First-principles data

Within PET-OMat-S (machine-learned potential), low cristobalite (silicon dioxide) is found to have an energy per atom referenced to the C2221 structure of 0.27 meV atom⁻¹.